Computed values

Silicon at the germanium position (Si_Ge) (next to 3 Pd) in lanthanum palladium copper germanide (La2PdCuGe2) in P-6m2, No. 187 (doped with 12.5% silicon) was studied in r²SCAN+D3(BJ) (remark: doubtful), where its density of states within about 0.4 eV of the Fermi level equals 0.526 states/eV per atom.
Within HSE03, a neutral arsenic-on-phosphorus antisite defect (As_P) (site 2 of 2) in As2 La6 P3 S1 in C2/m, No. 12 (36-atom supercell) is found to have a density of states within about 0.4 eV of the Fermi level of 0.192 states/eV per atom.
A neutral oxygen vacancy (V_O) (next to 1 Nb and 1 Ta) in strontium tantalum niobium oxide (Sr2TaNbO6) in P4/mmm, No. 123 (30-atom supercell) was studied in r²SCAN, where its density of states within about 0.4 eV of the Fermi level equals 0.247 states/eV per atom.
Mo substituting for W (3-fold site) in HfWN2 in P-6 (16.7% Mo) was studied in OFR2, where its density of states within about 0.4 eV of the Fermi level equals 0.162 states/eV per atom.
Indium at the iridium position (In_Ir) in Fe-Ir compound FeIr3 in Pm-3m, No. 221 (1 of 24 replaced) was studied in r²SCAN+rVV10, where its density of states within about 0.4 eV of the Fermi level equals 0.845 states/eV per atom, its spin polarisation near the Fermi level equals 20.33 % and its largest spin moment on one atom equals 3.299 μB.
RuB in P-6m2 was studied in r²SCAN+SOC, where its density of states within about 0.4 eV of the Fermi level equals 0.283 states/eV per atom.
Within GGA-PBEsol, nitrogen at the carbon position (N_C) (next to 6 V) in zirconium vanadium carbide (ZrV3C4) in R-3m, No. 166 (1 of 16 replaced) is found to have a density of states within about 0.4 eV of the Fermi level of 0.436 states/eV per atom.
the W-Ru-Ir compound W2Ru5Ir in I4/mmm, No. 139 was studied in AM05, where its density of states within about 0.4 eV of the Fermi level equals 0.786 states/eV per atom.
Cl substituting for S (site 2 of 2) in Sc6Ge2PS3 in P-1 (1 in 9) was studied in GGA-PBEsol, where its density of states within about 0.4 eV of the Fermi level equals 0.297 states/eV per atom.
Within rev-vdW-DF2, rhenium at the titanium position (Re_Ti) in rock-salt TiC in Fm-3m, No. 225 (doped with 12.5% rhenium) is found to have a density of states within about 0.4 eV of the Fermi level of 0.344 states/eV per atom.
Within optB88-vdW, the Nb-Sn-Pb compound NbSnPb in Cc, No. 9 is found to have a density of states within about 0.4 eV of the Fermi level of 0.568 states/eV per atom.
Within r²SCAN, fluorine at the oxygen position (F_O) in chromium tin oxide (CrSnO2) in R-3m, No. 166 (1 of 14 replaced) (remark: doubtful) is found to have a density of states within about 0.4 eV of the Fermi level of 0.137 states/eV per atom.